[r2SCAN meta-GGA] GeO6Ti2 (C2): ρ_calc = 2.975 g/cc, average nearest-neighbor distance = 1.772 Å, a-axis lattice constant = 9.029 Å, unit-cell parameter b = 5.585 Å, cell parameter along the c axis = 5.864 Å, angle between the a and c axes of the conventional cell = 93.58 deg
[rVV10] AsGa2I (P3m1): formation enthalpy = -0.3 eV/atom
[GGA-PBEsol] LaS (Fm-3m), lattice parameters set to YS values: density of electronic states g(E) within roughly 0.2 eV on either side of the Fermi level = 0.437 states/eV per atom, average band velocity magnitude at EF = 8.544 10⁵ m/s
[GGA-PBE] BiCu4In (P-6m2): formation enthalpy = 0.2 eV/atom
[Stillinger-Weber (force field)] HgCd3S2Se2 (P3m1): atomic volume = 26 Å3/atom
[DFT-LDA] NiAs-type AsTi, under biaxial strain of +1.6% in the (0001) plane, other dimensions fixed: density of electronic states g(E) within roughly 0.2 eV on either side of the Fermi level = 0.807 states/eV per atom, average band velocity magnitude at EF = 2.937 10⁵ m/s, strain-induced change in total energy = 6.851 meV/atom, avg. in-plane stress (+ = tension) = 4.093 GPa
[GGA-PBEsol] HfN2Y (P4/mmm): atomic volume = 13 Å3/atom
[LAK] BIBO (B3BiO6): formation enthalpy = -2.3 eV/atom
[GGA-PBEsol] AuCoIn3 (P3m1): density of electronic states g(E) within roughly 0.2 eV on either side of the Fermi level = 0.319 states/eV per atom
[PW91] S3SeSn2 (P3m1): calculated band gap = 0.0 eV
[TASK] N2SiZn (R3m): calculated lowest direct bandgap = 1.632 eV
[GGA-PBE] GaO3Sc (R3c), under 5 GPa pressure: atomic volume = 11 Å3/atom
[r2SCAN meta-GGA] HSi3, 2D slab, biaxial strain ε∥ = +2%: calculated lowest direct bandgap = 1.484 eV
[GLLB-SC] BiS2Tl (R-3m), under 1.5 GPa pressure: calculated lowest direct bandgap = 1.079 eV [lab value: BiS2Tl (R-3m) at ambient pressure: band gap 0.4 eV]
[GGA-PBE] Cu2LaLuO4 (C2/m): formation enthalpy = -2.4 eV/atom
[B3LYP] In3N8Sc5 (Pmm2): calculated lowest direct bandgap = 2.508 eV
[GGA-PBE] MoSSe, 2D slab: average nearest-neighbor distance = 2.453 Å, thickness excluding van der Waals radii = 3.373 Å, a-axis lattice constant = 3.250 Å, unit-cell parameter b = 5.622 Å, average nearest-neighbor distance at the 6-coordinate Mo site = 2.477 Å
[GGA-PBE] Bi2O8WZr (C2), under biaxial strain of +2.4% in the (010) plane, other dimensions fixed: hole eff. mass (directional harmonic avg.) = 0.816 mₑ
[GGA-PBE] AlAsGa3P3 (Cm), (010) in-plane biaxial strain of -1.5%: calculated lowest direct bandgap = 1.371 eV
[GFN1-xTB (tight binding)] Pt2SSe3, sheet, +2.4% biaxial strain in its plane: strain-induced change in total energy = 9.833 meV/atom, avg. in-plane σ2D (tension > 0) = 1.618 N/m
[GGA-PBEsol] AlGaN6Sc4 (C2/m), (001) in-plane biaxial strain of +0.8%: hole eff. mass (directional harmonic avg.) = 0.428 mₑ, strain-induced change in total energy = 2.072 meV/atom, avg. in-plane stress (+ = tension) = 3.926 GPa
[r2SCAN meta-GGA] Al2InN3 (Cmc2_1), uniaxial strain ∥ [001]: +0.75% (remark: doubtful): hole eff. mass (directional harmonic avg.) = 0.758 mₑ
[PBE+D3(BJ)] ClISb2Te2 (P3m1): ρ_calc = 5.574 g/cc, average nearest-neighbor distance = 2.989 Å, a-axis lattice constant = 4.183 Å, cell parameter along the c axis = 13.00 Å, average nearest-neighbor distance at the 6-coordinate Sb site = 3.014 Å
[PET-OMat-S+D3(BJ) (machine-learned potential)] WSSe (P-3m1), +2.4% biaxial strain in the (0001) plane: atomic volume = 19 Å3/atom